Relaxed structures from a DFT study of a Ge vacancy near the interface of Al2O3 on Ge(001)

They can include metastable forms and reference structures, such as a clean host or a free molecule. Learned potentials proposed many of the starting structures, and made any amorphous part.

A periodic cell (Al52Ge95H4O90, charge +2), relaxed in r2SCAN:
241
Lattice="11.3521 0 0 0 11.3521 0 0.9681 0.4424 29.8057" pbc="T T T"
O 8.537 8.734 0.104
Ge 5.026 10.542 0.416
Ge 2.081 1.944 0.516
Ge 4.413 4.213 0.458
Ge 7.505 1.402 0.683
Ge 10.599 4.841 0.713
Ge 1.08 6.513 0.794
Ge 7.473 7.425 0.818
Ge 9.892 9.689 0.867
Ge 3.363 0.289 1.898
Ge 5.992 2.924 1.946
Ge 0.318 3.018 1.926
Ge 3.096 5.719 1.974
Ge 5.842 8.773 1.988
Ge 8.867 5.829 2.098
Ge 0.277 8.457 2.092
Ge 8.799 0.042 2.226
Ge 1.785 10.099 3.225
Ge 4.49 7.229 3.339
Ge 10.316 1.532 3.396
Ge 7.365 4.394 3.376
Ge 4.646 1.572 3.498
Ge 1.775 4.285 3.472
Ge 7.344 9.98 3.546
Ge 10.198 7.217 3.613
Ge 0.391 0.099 4.808
Ge 8.832 2.962 4.801
Ge 5.959 5.834 4.816
Ge 3.097 8.649 4.79
Ge 5.989 0.111 4.942
Ge 3.176 2.916 4.944
Ge 0.339 5.732 4.894
Ge 8.79 8.624 5.01
Ge 1.758 1.468 6.325
Ge 7.446 1.544 6.272
Ge 10.246 4.344 6.267
Ge 4.574 4.41 6.274
Ge 1.721 7.217 6.268
Ge 7.372 7.172 6.343
Ge 4.534 10.014 6.26
Ge 10.287 10.071 6.28
Ge 8.862 0.131 7.708
Ge 0.318 2.941 7.7
Ge 6.005 2.971 7.68
Ge 3.144 5.802 7.721
Ge 8.877 5.77 7.731
Ge 0.306 8.609 7.736
Ge 5.931 8.62 7.729
Ge 3.156 11.37 7.768
Ge 4.589 1.511 9.083
Ge 10.265 1.544 9.118
Ge 1.676 4.414 9.143
Ge 7.45 4.35 9.093
Ge 7.402 10.044 9.085
Ge 4.505 7.238 9.174
Ge 10.321 7.153 9.209
Ge 1.761 9.914 9.219
Ge 6.032 5.806 10.44
Ge 3.126 2.92 10.478
Ge 8.836 2.946 10.549
Ge 8.807 8.616 10.519
Ge 0.363 11.478 10.493
Ge 6.008 11.476 10.55
Ge 0.553 5.932 10.811
Ge 3 8.374 10.825
Ge 4.575 4.407 11.771
Ge 4.487 10.033 11.826
Ge 10.239 10.116 11.838
Ge 10.315 4.362 11.865
Ge 7.357 7.211 11.942
Ge 1.73 1.516 11.972
Ge 7.422 1.553 11.981
Ge 3.081 5.939 12.977
Ge 5.921 3.065 13.337
Ge 8.873 5.777 13.279
Ge 5.878 8.683 13.303
Ge 11.598 2.902 13.407
Ge 11.588 8.819 13.351
Ge 3.153 11.417 13.386
Ge 8.971 11.529 13.437
Ge 1.831 4.43 14.502
Ge 7.35 10.123 14.584
Ge 4.629 1.501 14.715
Ge 7.487 4.355 14.733
Ge 4.408 7.204 14.65
Ge 10.197 7.32 14.65
Ge 1.586 10.147 14.853
Ge 10.164 1.686 15.058
Ge 11.772 5.9 15.797
Ge 6.415 0.483 15.998
Ge 6.244 6.079 15.961
Ge 8.537 8.608 16.023
Ge 3.107 2.875 16.071
Ge 2.747 8.366 16.134
Ge 7.814 2.515 16.423
Ge 0.556 0.533 16.611
O 7.439 7.27 16.632
O 1.48 7.072 16.812
H 11.065 5.153 16.941
O 1.745 2.008 17.058
O 6.334 3.159 17.364
O 3.583 9.134 17.42
O 9.092 9.521 17.37
H 5.931 11.55 17.411
O 3.575 3.616 17.612
O 5.759 5.879 17.688
O 8.666 2.338 18.047
O 11.733 11.05 18.093
O 6.456 9.171 18.179
Al 5.214 4.272 18.394
Al 6.574 7.372 18.548
Al 1.811 3.2 18.568
Al 0.976 6.78 18.586
Al 4.758 9.19 18.672
O 1.673 5.112 18.799
Al 7.018 2.426 19.006
O 11.379 3.085 18.97
Al 8.336 9.385 18.986
O 5.761 1.272 19.193
O 1.262 8.358 19.159
O 10.735 6.227 19.318
O 8.124 7.59 19.371
Al 11.685 9.799 19.394
Al 9.844 2.239 19.544
O 5.036 7.692 19.562
O 6.57 3.979 19.705
O 4.339 4.805 19.824
O 10.048 9.179 19.822
O 4.427 10.406 19.907
Al 11.17 4.601 20.037
O 7.687 10.669 20.036
O 2.472 3.029 20.209
Al 5.997 11.294 20.212
Al 2.685 4.947 20.338
Al 9.768 7.449 20.325
O 8.084 1.911 20.354
O 10.238 0.706 20.541
O 9.746 3.754 20.687
O 1.335 10.709 20.696
Al 5.601 4.439 21.135
O 2.933 6.598 21.078
Al 3.075 10.489 21.084
O 1.039 4.984 21.277
Al 4.51 7.512 21.26
Al 8.515 0.317 21.353
Al 8.4 3.126 21.629
Al 11.59 0.453 21.651
O 5.636 6.137 21.69
O 11.149 7.394 21.712
O 8.757 6.979 21.807
Al 2.701 2.401 21.86
Al 1.378 6.632 21.93
O 3.431 0.664 22.008
O 4.545 3.307 22.049
O 3.499 9.004 21.995
O 6.248 11.538 21.98
O 6.227 8.521 22.103
O 0.941 1.908 22.311
O 7.236 4.21 22.338
Al 7.055 6.985 22.281
O 8.806 1.67 22.578
O 8.478 10.342 22.676
Al 4.89 0.612 23.057
Al 10.02 7.103 23.052
Al 6.743 9.87 23.114
O 11.244 10.891 23.149
O 2.555 3.258 23.487
O 1.701 6.716 23.592
Al 4.276 3.467 23.802
Al 3.839 9.071 23.75
O 7.382 6.439 23.949
O 5.096 10.387 23.865
Al 0.879 2.694 24.043
Al 9.735 10.248 23.973
Al 7.099 4.582 24.104
O 10.37 5.784 24.23
O 9.983 8.454 24.177
O 4.813 1.839 24.31
Al 8.85 1.831 24.291
O 10.276 2.892 24.439
O 4.431 7.607 24.38
O 5.293 4.774 24.517
Al 1.03 10.901 24.543
O 7.359 2.756 24.59
O 2.57 10.006 24.637
Al 12.118 5.919 24.723
O 7.124 9.122 24.839
O 1.301 1.223 25.037
O 9.008 11.566 25.007
O 0.86 4.235 25.185
Al 9.925 4.401 25.402
Al 4.899 6.344 25.423
Al 7.637 7.468 25.366
O 11.207 10.06 25.583
O 8.144 4.712 25.683
Al 10.718 8.246 25.937
Al 5.152 1.476 26.052
O 12.014 6.964 26.152
O 6.558 11.737 26.198
Al 7.284 3.244 26.346
Al 6.406 9.976 26.274
O 3.71 0.561 26.448
O 9.04 7.63 26.406
Al 3.232 10.128 26.358
O 6.335 6.885 26.467
O 2.761 3.071 26.634
Al 2.108 1.421 26.726
O 3.777 5.864 26.708
Al 8.377 11.679 26.745
O 5.619 2.998 26.827
O 8.481 2.148 26.963
Al 0.918 3.825 26.958
O 2.755 8.49 26.973
O 4.871 9.593 26.978
O 10.449 4.043 27.061
O 1.685 10.956 27.229
Al 2.155 6.807 27.263
O 7.9 9.959 27.335
Al 11.254 10.566 27.424
O 11.938 2.151 27.487
Al 3.502 4.309 27.573
O 9.974 11.738 27.585
O 10.701 8.902 27.66
Al 10.14 2.267 27.763
O 1.803 5.057 27.874
Al 8.97 8.656 27.924
Al 6.396 6.817 28.269
Al 3.894 8.609 28.43
O 6.267 5.175 28.871
O 8.005 7.453 28.899
H 5.565 10.514 28.858
O 2.612 1.345 29.003
O 2.564 7.303 28.976
Al 2.137 11.024 28.989
O 5.252 7.772 29.083
H 10.974 5.002 29.152
O 11.77 10.784 29.314
O 3.986 3.741 29.361
O 9.642 2.578 29.456
O 3.299 9.906 29.469
O 7.339 0.718 29.7

A periodic cell (Al52Ge95H4O90, charge +1, net moment 1 μB), relaxed in r2SCAN:
241
Lattice="11.3521 0 0 0 11.3521 0 0.9681 0.4424 29.8057" pbc="T T T"
O 8.531 8.733 0.092
Ge 5.029 10.546 0.43
Ge 2.074 1.944 0.522
Ge 4.407 4.215 0.469
Ge 7.496 1.405 0.689
Ge 10.602 4.848 0.735
Ge 1.083 6.518 0.806
Ge 7.471 7.426 0.823
Ge 9.888 9.69 0.871
Ge 3.362 0.295 1.901
Ge 5.988 2.923 1.938
Ge 0.318 3.018 1.936
Ge 3.094 5.72 1.974
Ge 5.845 8.776 1.994
Ge 8.862 5.834 2.106
Ge 0.263 8.456 2.086
Ge 8.794 0.045 2.214
Ge 1.777 10.098 3.229
Ge 4.489 7.231 3.348
Ge 10.309 1.531 3.403
Ge 7.358 4.394 3.381
Ge 4.645 1.577 3.506
Ge 1.777 4.286 3.481
Ge 10.197 7.217 3.625
Ge 7.349 9.983 3.553
Ge 0.387 0.102 4.806
Ge 8.828 2.963 4.801
Ge 5.96 5.835 4.817
Ge 3.095 8.652 4.787
Ge 5.989 0.111 4.934
Ge 3.176 2.918 4.945
Ge 0.337 5.735 4.892
Ge 8.787 8.626 5.01
Ge 1.754 1.472 6.327
Ge 7.441 1.545 6.276
Ge 10.245 4.346 6.271
Ge 4.572 4.414 6.281
Ge 1.719 7.218 6.272
Ge 4.532 10.018 6.261
Ge 10.283 10.073 6.284
Ge 7.372 7.175 6.352
Ge 8.858 0.132 7.707
Ge 0.313 2.942 7.697
Ge 6.002 2.973 7.68
Ge 3.143 5.809 7.724
Ge 8.879 5.774 7.736
Ge 0.306 8.612 7.736
Ge 5.925 8.62 7.729
Ge 3.153 11.376 7.76
Ge 4.589 1.509 9.084
Ge 10.259 1.548 9.118
Ge 1.68 4.409 9.144
Ge 7.444 4.356 9.096
Ge 7.4 10.042 9.088
Ge 10.329 7.158 9.223
Ge 4.489 7.252 9.186
Ge 1.757 9.928 9.21
Ge 6.019 5.811 10.442
Ge 3.125 2.913 10.477
Ge 8.829 2.948 10.549
Ge 8.807 8.617 10.525
Ge 0.355 11.482 10.489
Ge 6.007 11.477 10.548
Ge 0.555 5.907 10.821
Ge 2.968 8.394 10.833
Ge 4.565 4.404 11.769
Ge 4.485 10.034 11.822
Ge 10.24 10.116 11.839
Ge 10.306 4.352 11.882
Ge 7.353 7.208 11.946
Ge 1.723 1.513 11.978
Ge 7.421 1.552 11.979
Ge 3.034 5.928 12.945
Ge 5.915 3.064 13.329
Ge 8.866 5.773 13.281
Ge 5.867 8.678 13.294
Ge 11.619 8.8 13.318
Ge 11.586 2.884 13.416
Ge 3.149 11.414 13.38
Ge 8.972 11.525 13.434
Ge 1.825 4.416 14.502
Ge 4.383 7.192 14.624
Ge 10.203 7.324 14.634
Ge 7.346 10.117 14.573
Ge 4.625 1.498 14.709
Ge 7.471 4.356 14.734
Ge 1.58 10.146 14.85
Ge 10.146 1.681 15.071
Ge 11.767 5.896 15.785
Ge 6.219 6.081 15.941
Ge 6.419 0.489 15.98
Ge 8.536 8.601 16.007
Ge 3.101 2.867 16.061
Ge 2.748 8.365 16.114
Ge 7.834 2.513 16.403
Ge 0.551 0.514 16.592
O 7.418 7.274 16.619
O 1.477 7.069 16.803
H 11.056 5.162 16.936
O 1.746 1.992 17.053
O 6.338 3.151 17.362
O 3.587 9.117 17.413
O 9.088 9.507 17.363
H 5.934 11.529 17.385
O 3.571 3.605 17.609
O 5.749 5.873 17.677
O 8.669 2.335 18.044
O 11.727 11.039 18.086
O 6.458 9.17 18.182
Al 5.216 4.263 18.381
Al 6.575 7.364 18.526
Al 1.815 3.187 18.556
Al 0.974 6.774 18.57
Al 4.757 9.183 18.664
O 1.669 5.106 18.794
Al 7.018 2.423 18.993
O 11.382 3.076 18.965
Al 8.33 9.379 18.974
O 5.756 1.276 19.202
O 1.258 8.348 19.16
O 10.733 6.221 19.311
O 8.122 7.58 19.361
Al 11.682 9.793 19.381
Al 9.844 2.234 19.532
O 5.038 7.685 19.555
O 6.575 3.977 19.701
O 4.34 4.797 19.816
O 10.044 9.173 19.816
O 4.426 10.399 19.903
Al 11.174 4.595 20.025
O 7.687 10.665 20.031
O 2.473 3.023 20.203
Al 5.998 11.29 20.205
O 8.084 1.905 20.347
Al 2.685 4.941 20.327
Al 9.766 7.443 20.313
O 10.239 0.703 20.537
O 9.747 3.749 20.678
O 1.335 10.703 20.69
Al 5.601 4.435 21.125
O 2.934 6.59 21.073
Al 3.075 10.482 21.078
O 1.039 4.978 21.271
Al 4.51 7.506 21.251
Al 8.517 11.666 21.345
Al 11.592 0.448 21.645
Al 8.399 3.123 21.618
O 5.634 6.131 21.686
O 11.148 7.389 21.706
O 8.756 6.977 21.8
Al 2.703 2.397 21.854
Al 1.377 6.626 21.92
O 3.431 0.659 22.002
O 4.547 3.303 22.045
O 3.498 8.998 21.992
O 6.247 11.529 21.976
O 6.227 8.516 22.098
O 0.944 1.903 22.307
O 7.239 4.209 22.332
Al 7.055 6.98 22.275
O 8.805 1.667 22.571
O 8.479 10.338 22.67
Al 10.019 7.101 23.044
Al 4.89 0.605 23.051
Al 6.742 9.866 23.108
O 11.247 10.889 23.146
O 2.557 3.253 23.482
O 1.699 6.712 23.583
Al 3.837 9.066 23.749
Al 4.279 3.462 23.798
O 7.382 6.437 23.943
O 5.094 10.38 23.858
Al 0.881 2.691 24.039
Al 9.737 10.245 23.966
Al 7.098 4.58 24.096
O 10.369 5.781 24.221
O 9.983 8.451 24.171
O 4.814 1.832 24.304
Al 8.851 1.828 24.285
O 10.278 2.89 24.429
O 4.427 7.6 24.379
O 5.291 4.771 24.514
Al 1.029 10.902 24.545
O 7.36 2.755 24.578
O 2.569 10.005 24.634
Al 12.117 5.919 24.717
O 7.123 9.116 24.834
O 1.302 1.224 25.037
O 9.009 11.562 24.998
O 0.86 4.234 25.179
Al 9.924 4.398 25.393
Al 4.893 6.339 25.427
Al 7.634 7.463 25.365
O 11.205 10.058 25.58
O 8.144 4.71 25.674
Al 10.713 8.247 25.935
Al 5.156 1.469 26.047
O 12.01 6.966 26.143
O 6.561 11.729 26.187
Al 7.288 3.239 26.335
Al 6.407 9.97 26.273
O 3.709 0.564 26.445
O 9.037 7.629 26.404
Al 3.23 10.129 26.358
O 6.333 6.878 26.465
O 2.758 3.077 26.641
Al 2.109 1.424 26.734
O 3.768 5.864 26.71
Al 8.379 11.673 26.738
O 5.63 2.985 26.819
O 8.488 2.143 26.941
Al 0.909 3.826 26.955
O 2.748 8.492 26.969
O 4.867 9.59 26.965
O 10.443 4.043 27.051
O 1.684 10.959 27.226
Al 2.143 6.812 27.266
O 7.901 9.953 27.329
Al 11.254 10.563 27.429
O 11.932 2.152 27.483
Al 3.479 4.321 27.591
O 9.973 11.734 27.579
O 10.702 8.898 27.655
Al 10.135 2.265 27.763
O 1.784 5.065 27.868
Al 8.972 8.654 27.933
Al 6.394 6.812 28.271
Al 3.884 8.605 28.43
O 6.255 5.173 28.871
O 8.001 7.447 28.899
H 5.563 10.505 28.878
O 2.606 1.348 29
O 2.555 7.304 28.976
Al 2.132 11.027 28.991
O 5.248 7.773 29.072
H 10.984 5.005 29.172
O 11.766 10.78 29.308
O 9.627 2.578 29.446
O 3.971 3.749 29.362
O 3.295 9.908 29.46
O 7.334 0.721 29.692

A periodic cell (Al52Ge95H4O90, charge -2), relaxed in r2SCAN:
241
Lattice="11.3521 0 0 0 11.3521 0 0.9681 0.4424 29.8057" pbc="T T T"
O 8.518 8.771 0.081
Ge 2.071 1.966 0.528
Ge 4.404 4.24 0.484
Ge 5.033 10.574 0.453
Ge 7.496 1.423 0.713
Ge 10.601 4.88 0.752
Ge 1.081 6.545 0.822
Ge 7.467 7.46 0.838
Ge 9.883 9.721 0.884
Ge 3.361 0.324 1.908
Ge 5.986 2.944 1.927
Ge 0.307 3.035 1.934
Ge 3.085 5.743 1.968
Ge 5.841 8.802 2.007
Ge 8.855 5.863 2.112
Ge 0.247 8.478 2.083
Ge 8.785 0.066 2.219
Ge 1.765 10.122 3.241
Ge 10.3 1.555 3.411
Ge 7.35 4.415 3.385
Ge 4.476 7.252 3.357
Ge 4.648 1.601 3.515
Ge 1.769 4.309 3.482
Ge 10.197 7.237 3.64
Ge 7.347 10 3.569
Ge 0.376 0.136 4.806
Ge 8.819 2.981 4.804
Ge 5.95 5.853 4.808
Ge 3.088 8.676 4.79
Ge 5.987 0.129 4.934
Ge 3.171 2.945 4.93
Ge 0.329 5.753 4.895
Ge 8.777 8.643 5.009
Ge 1.748 1.513 6.318
Ge 7.433 1.562 6.29
Ge 4.568 4.429 6.279
Ge 10.233 4.36 6.282
Ge 1.71 7.239 6.28
Ge 7.354 7.192 6.345
Ge 4.529 10.044 6.269
Ge 10.269 10.1 6.278
Ge 8.85 0.147 7.721
Ge 0.316 2.968 7.707
Ge 5.989 2.987 7.691
Ge 3.15 5.822 7.717
Ge 8.847 5.793 7.719
Ge 5.914 8.622 7.726
Ge 0.286 8.652 7.718
Ge 3.135 11.421 7.732
Ge 4.582 1.519 9.101
Ge 10.256 1.566 9.13
Ge 7.422 4.373 9.108
Ge 7.384 10.054 9.101
Ge 1.669 4.447 9.155
Ge 10.307 7.154 9.175
Ge 4.458 7.294 9.186
Ge 1.783 9.963 9.158
Ge 3.116 2.936 10.496
Ge 5.973 5.83 10.459
Ge 8.807 8.597 10.513
Ge 0.358 11.466 10.477
Ge 8.833 2.975 10.56
Ge 5.974 11.455 10.579
Ge 0.628 6.079 10.79
Ge 2.77 8.305 10.779
Ge 4.539 4.419 11.828
Ge 10.328 4.436 11.84
Ge 4.392 9.954 11.77
Ge 10.299 10.031 11.834
Ge 1.721 1.501 11.991
Ge 7.438 1.54 11.98
Ge 7.351 7.197 11.967
Ge 2.99 5.894 13.063
Ge 5.944 3.054 13.348
Ge 8.843 5.741 13.318
Ge 5.826 8.662 13.275
Ge 11.749 8.663 13.276
Ge 11.559 2.9 13.36
Ge 3.174 11.386 13.38
Ge 8.962 11.4 13.387
Ge 1.785 4.348 14.543
Ge 10.206 7.324 14.627
Ge 7.308 10.085 14.606
Ge 4.655 1.487 14.727
Ge 4.442 7.114 14.654
Ge 7.498 4.277 14.826
Ge 1.64 10.091 14.871
Ge 10.293 1.457 14.979
Ge 11.745 5.877 15.809
Ge 6.525 0.586 15.982
Ge 2.994 2.772 16.007
Ge 6.262 6.046 15.956
Ge 8.546 8.56 16.023
Ge 2.811 8.317 16.111
Ge 8.332 2.345 16.176
Ge 0.64 0.35 16.568
O 7.459 7.214 16.691
O 1.485 7.047 16.816
H 11.045 5.181 16.996
O 1.737 1.872 17.09
H 6.112 0.257 17.408
O 9.086 9.473 17.387
O 6.193 3.299 17.515
O 3.392 3.641 17.533
O 3.558 9.103 17.457
O 5.629 5.938 17.665
O 8.726 2.437 17.94
O 11.669 10.985 18.107
Al 4.966 4.31 18.173
O 6.45 9.15 18.174
Al 1.805 3.159 18.544
Al 6.564 7.35 18.516
Al 0.981 6.75 18.573
Al 4.758 9.177 18.672
O 1.712 5.113 18.831
Al 6.995 2.487 18.889
O 11.408 3.067 18.973
Al 8.317 9.345 18.984
O 5.756 1.315 19.243
O 1.255 8.306 19.214
O 10.74 6.194 19.334
O 8.103 7.551 19.387
Al 11.675 9.757 19.396
Al 9.86 2.215 19.504
O 5.04 7.69 19.583
O 4.449 4.7 19.789
O 10.039 9.138 19.844
O 4.435 10.403 19.905
O 8.181 1.77 20.136
O 6.917 3.832 20.098
Al 11.166 4.566 20.054
O 7.666 10.604 20.057
O 2.508 3.002 20.193
Al 6.007 11.307 20.201
Al 2.748 4.898 20.324
Al 9.758 7.411 20.323
O 10.294 0.678 20.562
O 9.726 3.723 20.64
O 1.358 10.676 20.7
O 2.983 6.53 21.1
Al 3.094 10.477 21.079
Al 5.647 4.425 21.161
Al 8.559 0.335 21.276
Al 8.162 3.21 21.347
O 1.064 4.927 21.284
Al 4.534 7.51 21.277
Al 11.635 0.429 21.651
O 5.632 6.125 21.695
O 11.164 7.344 21.726
O 8.758 6.98 21.827
Al 2.708 2.404 21.864
Al 1.398 6.573 21.921
O 3.422 0.66 22.016
O 3.503 8.991 22.004
O 6.199 11.491 21.984
O 4.527 3.344 22.065
O 6.225 8.49 22.134
O 0.96 1.898 22.311
Al 7.059 6.942 22.309
O 8.596 1.757 22.444
O 7.276 4.292 22.457
O 8.488 10.372 22.653
Al 4.874 0.6 23.068
Al 10.024 7.105 23.059
Al 6.743 9.89 23.079
O 11.258 10.897 23.158
O 2.549 3.256 23.501
O 1.715 6.673 23.588
Al 4.271 3.486 23.818
Al 3.836 9.073 23.763
O 5.085 10.383 23.884
Al 0.865 2.692 24.034
O 7.368 6.47 23.998
Al 9.727 10.273 23.958
Al 8.793 1.873 24.145
Al 7.104 4.6 24.168
O 10.36 5.796 24.246
O 9.988 8.473 24.17
O 4.808 1.848 24.303
O 10.256 2.885 24.377
O 4.413 7.609 24.401
O 7.341 2.759 24.643
O 5.279 4.787 24.556
O 2.563 10.019 24.64
Al 1.025 10.918 24.564
Al 12.107 5.923 24.73
O 7.135 9.161 24.833
O 9.003 11.633 24.948
O 1.293 1.24 25.053
O 0.829 4.231 25.18
Al 9.923 4.377 25.381
Al 7.628 7.515 25.386
Al 4.895 6.359 25.452
O 11.197 10.076 25.59
O 8.152 4.713 25.718
Al 10.706 8.27 25.942
Al 5.158 1.496 26.046
O 12.009 6.989 26.142
O 6.561 0.408 26.174
Al 6.409 10.006 26.271
O 3.711 0.587 26.44
Al 7.29 3.243 26.386
O 9.034 7.669 26.418
Al 3.237 10.15 26.364
O 6.331 6.915 26.484
O 2.753 3.101 26.639
O 3.768 5.886 26.732
Al 8.388 11.718 26.706
Al 2.113 1.444 26.753
O 5.616 3.005 26.839
O 8.455 2.157 27.046
Al 0.902 3.833 26.96
O 10.436 4.028 27.043
O 2.753 8.508 26.962
O 4.872 9.614 26.959
O 1.69 10.974 27.227
Al 2.138 6.832 27.274
O 7.914 9.995 27.314
Al 11.262 10.578 27.44
O 11.941 2.166 27.509
O 9.989 11.755 27.538
Al 3.474 4.338 27.603
O 10.711 8.914 27.665
Al 10.134 2.272 27.793
O 1.771 5.084 27.855
Al 8.974 8.698 27.957
Al 6.393 6.839 28.29
Al 3.869 8.617 28.438
O 6.255 5.199 28.879
O 7.994 7.485 28.903
H 5.564 10.525 28.904
O 2.624 1.366 28.989
O 2.535 7.329 28.975
Al 2.128 11.053 29.001
O 5.235 7.795 29.075
H 10.994 5.052 29.181
O 11.76 10.813 29.306
O 3.96 3.78 29.358
O 9.668 2.569 29.483
O 3.286 9.926 29.45
O 7.339 0.74 29.695
